Calculated properties

Sr6Se3TeS2 (space group C2/m) was studied in DFT-HSE06, where its mean distance from the Sr site to its 6 nearest neighbours equals 3.137 Å.
Within DFT-r2SCAN, WAs2 (space group C2/m) (+2.4% biaxial strain in the (010) plane, other dimensions held) is found to have a mean distance to the nearest neighbour of 2.587 Å, a shortest distance from As to its first shell of neighbours of 2.510 Å and a longest distance from As to its first shell of neighbours of 3.019 Å.
MoCu4 (space group R-3m) was studied in DFT-PBEsol, where its volume equals 12 Å³ per atom.
Hf2Se3Te (space group Cm) was studied in r²SCAN+D3(BJ), where its volume equals 27 Å³ per atom.
RuNi2Cu (space group P-6m2) (biaxial ε_∥ = +0.5%, (11-20) plane) was studied in PET-OMat-S (machine-learned potential), where its lowest optical phonon at the zone centre (negative if imaginary) equals 89.50 cm⁻¹.
KZn2InSe4 (space group I222) was studied in evGW0@r²SCAN, where its computed band gap equals 3.0 eV.
Within DFT-r2SCAN, EuP2O4I (space group P4/mmm) is found to have a density of states within about 0.2 eV of the Fermi level of 0.451 states/eV per atom, a spin polarisation near the Fermi level of 70.17 % and a largest spin moment on one atom of 6.348 μB.
K2Li4BiAs (space group Pmm2) was studied in DFT-PBEsol, where its volume equals 26 Å³ per atom.
eta-AuSn4 (space group Ccce) (uniaxially strained by +3% along [100]) was studied in DFT-r2SCAN, where its lowest optical phonon at the zone centre (negative if imaginary) equals 27.34 cm⁻¹.
In3Al2GaN6 (space group C2/m) was studied in DFT-r2SCAN, where its bulk modulus equals 219 GPa.
Mg2CdZnO4 (space group R3m) (uniaxially strained by +3% along [0001]) was studied in DFT (LDA), where its computed band gap equals 1.3 eV.
Li2MgZnSb2 (space group P-4m2) was studied in DFT-HSE06, where its computed band gap equals 1.5 eV.
Sr3Sc4O9 (space group R3) was studied in MACE-MPA-0 (machine-learned potential), where its lowest optical phonon at the zone centre (negative if imaginary) equals 63.68 cm⁻¹.
Within r²SCAN+D3(BJ), HRhS2 (space group Pmn21) (-1% biaxial strain in the (010) plane) is found to have a computed band gap of 0.6 eV.
Within DFT-r2SCAN, BaPdZn3 (space group I4mm) (remark: doubtful: the differences between the cells may be largely numerical noise or rounding) is found to have a resistivity times mean free path, ρλ (mean over directions) of 12.61 10⁻¹⁶ Ω m².
Zr2PN (space group P4/mmm) was studied in PET-OMAD-S (machine-learned potential), where its volume equals 15 Å³ per atom.
PoSe2 (space group C2/m) was studied in DD-r²SCANH, where its computed smallest direct gap equals 1.067 eV.
Within DFT-r2SCAN, ceria (cerium(IV) oxide) (space group Fm-3m) (+1.5% strain along [001], no Poisson relaxation) is found to have an energy relative to the unstrained cell of 2.840 meV/atom and a uniaxial stress, positive in tension of 5.300 GPa.
Within DFT (LDA), In2GaN3 (space group P-3m1) is found to have a computed band gap of 0.4 eV.
Within OFR2, AlZr4InC2 (space group P-6m2) (at the lattice parameters of MgZr4InC2) is found to have a density of states within about 0.2 eV of the Fermi level of 0.309 states/eV per atom.
MgHg3RhNi (space group C2/m) (P = 12 GPa) was studied in DFT-r2SCAN (remark: without LO-TO splitting), where its top optical phonon equals 371 cm⁻¹.
Within evGW0@PBEsol, HfZrPtS6 (space group P3m1) is found to have a computed smallest direct gap of 2.161 eV.
Within r²SCAN+D3(BJ)-ATM, Ba5Te3SSe (space group Cm) is found to have a volume of 40 Å³ per atom.
Within DFT (LDA), LiO (space group P-62m) (+2% uniaxial strain along [1-100]) is found to have an energy relative to the unstrained cell of 1.471 meV/atom and a uniaxial stress, positive in tension of 3.229 GPa.